Calculated properties

Within PET-OMAD-S (machine-learned potential), ordered W<sub>0.5</sub>Mo<sub>0.5</sub>Pt (space group P4/mmm) is found to have a polycrystalline shear modulus in the Voigt-Reuss-Hill approximation of 154.6 GPa, a VRH-averaged elastic modulus E of 394.6 GPa, a total-energy difference E − E_Pmm2 of 47.78 meV/atom, a VRH Poisson's ratio of 0.276, a longitudinal sound velocity v<sub>l</sub> (polycrystalline) of 5.184 km/s and a shear sound speed (polycrystalline) of 2.882 km/s.

ordered AlAs<sub>0.25</sub>Sb<sub>0.75</sub> (space group Amm2) was studied in PET-MAD-S 1.6 (machine-learned potential), where its polycrystalline shear modulus in the Voigt-Reuss-Hill approximation equals 29.12 GPa, its VRH-averaged elastic modulus E equals 74.06 GPa, its VRH Poisson's ratio equals 0.272, its hardness (Vickers, empirical estimate) equals 4.397 GPa, its longitudinal sound velocity v<sub>l</sub> (polycrystalline) equals 4.767 km/s and its shear sound speed (polycrystalline) equals 2.669 km/s.

Within DFT-PBEsol, LaRh<sub>2</sub>ZnIn<sub>2</sub> (space group Cccm) is found to have a polycrystalline shear modulus in the Voigt-Reuss-Hill approximation of 34.05 GPa, a VRH-averaged elastic modulus E of 92.75 GPa, a highest phonon frequency at q = 0 for the cell used in the calculation of 253.9 cm-1, a VRH Poisson's ratio of 0.362, a longitudinal sound velocity v<sub>l</sub> (polycrystalline) of 4.194 km/s and a shear sound speed (polycrystalline) of 1.951 km/s.

Within DFT-PBEsol, Sn<sub>6</sub>SiO<sub>8</sub> (space group F-43m) is found to have a polycrystalline shear modulus in the Voigt-Reuss-Hill approximation of 21.35 GPa, a VRH-averaged elastic modulus E of 54.92 GPa, a C<sub>11</sub> of 61.70 GPa, a C<sub>12</sub> of 33.39 GPa and a C<sub>44</sub> of 28.12 GPa.

Within DFT-PBEsol, Zn2Sn2Sb3P (space group C2) is found to have a polycrystalline shear modulus in the Voigt-Reuss-Hill approximation of 26.71 GPa, a VRH-averaged elastic modulus E of 68.43 GPa, a highest phonon frequency at q = 0 for the cell used in the calculation of 319.9 cm-1, a mixing enthalpy with respect to I-42d ZnSnP<sub>2</sub> and I-42d ZnSnSb<sub>2</sub> of 17.96 meV/atom, a VRH Poisson's ratio of 0.281 and a longitudinal sound velocity v<sub>l</sub> (polycrystalline) of 3.974 km/s.

2H-copper(I) gallium oxide (space group P6<sub>3</sub>/mmc) was studied in DFT-PBEsol, where its polycrystalline shear modulus in the Voigt-Reuss-Hill approximation equals 62.00 GPa, its VRH-averaged elastic modulus E equals 165.6 GPa, its total-energy difference E − E_R-3m equals 0.05 meV/atom, its VRH Poisson's ratio equals 0.335 and its longitudinal sound velocity v<sub>l</sub> (polycrystalline) equals 6.317 km/s.

Within MACE-MPA-0 (machine-learned potential), YZnGa<sub>2</sub>Al<sub>4</sub> (space group P4/mmm) is found to have a polycrystalline shear modulus in the Voigt-Reuss-Hill approximation of 28.27 GPa, a VRH-averaged elastic modulus E of 74.94 GPa, a C<sub>11</sub> of 113.3 GPa, a C<sub>12</sub> of 48.31 GPa, a C<sub>13</sub> of 59.91 GPa and a C<sub>33</sub> of 84.70 GPa.

stannite Cu<sub>2</sub>HgGeTe<sub>4</sub> was studied in DFT-PBEsol, where its polycrystalline shear modulus in the Voigt-Reuss-Hill approximation equals 21.20 GPa, its VRH-averaged elastic modulus E equals 56.24 GPa, its C<sub>11</sub> equals 72.75 GPa, its C<sub>12</sub> equals 45.18 GPa, its C<sub>13</sub> equals 45.18 GPa and its C<sub>33</sub> equals 69.24 GPa.

Within PET-OMat-S (machine-learned potential), Ba<sub>2</sub>SrCaCd (space group P4/mmm) is found to have a polycrystalline shear modulus in the Voigt-Reuss-Hill approximation of 5.06 GPa, a VRH-averaged elastic modulus E of 13.33 GPa, a C<sub>11</sub> of 24.15 GPa, a C<sub>12</sub> of 6.45 GPa, a C<sub>13</sub> of 6.34 GPa and a C<sub>33</sub> of 23.17 GPa.

Within PET-OMat-S (machine-learned potential), HgZn<sub>5</sub>S<sub>4</sub>Se<sub>2</sub> (space group P3m1) is found to have a polycrystalline shear modulus in the Voigt-Reuss-Hill approximation of 27.47 GPa, a VRH-averaged elastic modulus E of 71.53 GPa, a C<sub>11</sub> of 96.41 GPa, a C<sub>12</sub> of 44.75 GPa, a C<sub>13</sub> of 35.61 GPa and a C<sub>33</sub> of 116.9 GPa.

Within PET-MAD-S 1.6 (machine-learned potential), MgIrZn<sub>2</sub> (space group I4/mmm) is found to have a polycrystalline shear modulus in the Voigt-Reuss-Hill approximation of 59.15 GPa, a VRH-averaged elastic modulus E of 153.3 GPa, a C<sub>11</sub> of 169.3 GPa, a C<sub>12</sub> of 98.22 GPa, a C<sub>13</sub> of 104.8 GPa and a C<sub>33</sub> of 171.3 GPa.

CdZn<sub>3</sub>S<sub>3</sub>Te (space group Cm) was studied in PET-OMAD-S (machine-learned potential), where its polycrystalline shear modulus in the Voigt-Reuss-Hill approximation equals 25.89 GPa, its VRH-averaged elastic modulus E equals 67.93 GPa, its VRH Poisson's ratio equals 0.312, its longitudinal sound velocity v<sub>l</sub> (polycrystalline) equals 4.399 km/s, its shear sound speed (polycrystalline) equals 2.300 km/s and its θ<sub>D</sub>^el equals 271.1 K.